Sr5N2S2 in #12, (110) face, 13.4 Å thick by DFT-LDA → calculated smallest direct gap 0.740 eV
NiAu intermetallic in #129, (001) face, 13.9 Å thick by HSE → magnetic moment 0.4 μB per atom
ZrIrCuAl in F-43m by GGA-PBEsol → K_0 181 GPa
2H-WS2, point defect Se_S, 1 of 16 replaced by r2SCAN+D3(BJ) → length of lattice vector a 3.175 Å, unit-cell edge length c 12.47 Å, mean dopant-site bond length (CN = 3) 2.522 Å, relative variation of the volume per atom 0.937 %
BiF3 in Pnma, (100) surface, 6.5 Å film by r²SCAN → ionization potential (IP) 8.0 eV
ordered Ta0.75Nb0.25W in #47 by rSCAN → density of electronic states g(E) within roughly 0.4 eV on either side of the Fermi level 0.735 states/eV per atom
ordered In0.5Ga0.5S0.5Se0.5, point defect Pb_Ga in a sheet, 1 of 9 replaced by r²SCAN (remark: doubtful) → ionization potential (IP) 5.4 eV
vanadium tin oxide (VSnO4) in #109, (100) face, 9.8 Å thick by r²SCAN → magnetic moment 0.2 μB per atom
TaPd3 intermetallic, thin (10-10)-oriented layer, ~14 Å thick ({10-10} of the parent hexagonal lattice), outermost Pd replaced by Pt by HSE → density of electronic states g(E) within roughly 0.2 eV on either side of the Fermi level 0.429 states/eV per atom
MoRuNi intermetallic in #11 by PET-OMat-S (machine-learned potential) (remark: without LO-TO splitting) → maximum zone-center phonon frequency (no LO-TO splitting) 238 1/cm
ZrCoZn4 intermetallic in #51, point defect Cu_Co, 25% Cu doping by rMS-RPBEl → density of electronic states g(E) within roughly 0.4 eV on either side of the Fermi level 0.469 states/eV per atom
niobium chromium sulfide (NbCrS5) in #11 by r²SCAN (remark: doubtful: it includes the strain energy of another functional's geometry) → heat of formation -0.9 eV per atom
scandium indium sulfide (ScInS3), point defect Y_Sc in a sheet, 1 of 4 replaced by r²SCAN (remark: doubtful) → E_vac − E_CBM 4.4 eV
Li2RaGeSe4 in I-42m by HSE → calculated widest DOS gap near the Fermi level E_F 2.440 eV, calculated energy gap between occupied and unoccupied states 2.440 eV
ordered Hf1.5Zr3Ti1.5FeSe2 in #157 by AM05 → density of electronic states g(E) within roughly 0.4 eV on either side of the Fermi level 0.832 states/eV per atom
Hf2IrSi2 in P4/mbm by PET-MAD-S 1.6 (machine-learned potential) → volume 16 Å^3/atom
NaPSe3 in #12, (010) face, 15.3 Å thick by GGA-PBEsol → E_vac − E_CBM 3.3 eV
ordered In0.2Ga0.4Al0.4P in #119, point defect Sn_Ga, 1 of 6 replaced by HSE → calculated widest DOS gap near the Fermi level E_F 1.834 eV, calculated energy gap between occupied and unoccupied states 0.000 eV
TaV5W4 intermetallic in #123 by PET-MAD-S 1.6 (machine-learned potential) → elastic modulus C44 61.98 GPa, Poisson's ratio (Hill) 0.340, aggregate compressional wave velocity V_P 4.703 km s⁻¹, speed of sound (shear waves, polycrystal) 2.317 km s⁻¹, Debye temperature derived from elastic moduli 315.0 K
BaMgAu in P4/nmm, (101) surface, 15.9 Å film by WC (remark: doubtful: it includes the strain energy of another functional's geometry) → surface energy γ 0.7 J m-2
Ra2NaAg3Si2S8 in #3 by HSE12s → calculated VBM–CBM gap 2.6 eV
tantalum cobalt silicide (Ta2CoSi2) in #12, point defect Mn_Co, 1 of 6 replaced by PET-OMat-S (machine-learned potential) → ΔE_sub 0.4 eV
ordered InP0.5As0.5 in #8, point defect Fe_In (site 1 of 8), 1 of 16 replaced by HSE (remark: doubtful) → calculated widest DOS gap near the Fermi level E_F 0.551 eV
Ge7C in #215, point defect V_Ge[0] (next to 4 Ge), in the carbon-rich limit, using a cell of 32 atoms by DFT-LDA → defect formation enthalpy ΔH_f 1.6 eV